Task: estimate the HSE06 ΔSCF on r²SCAN+rVV10 geometries result for a surface Hf atom (bonded to 6 O, and to N of the adsorbate; 1.4 Å below the adsorbate-free surface's top heavy atom) beside intact adsorbed Sn(NMe2)4 on OH-terminated amorphous HfO2 (6.7 OH nm⁻²) (at a coverage of 0.84/nm²) (remark: its lab check passed, but had no case like this; one small patch, and a learned potential made the glass; its calibration, in a metal, may not carry over; at best metastable, as a reacted form is lower; a bond of the surface opens; less sure for a transition metal in a compound).
Answer: Hf 4f7/2 BE (vs. E_vac of the adsorbate-free surface, one-point calibration to experiment) 21.13 eV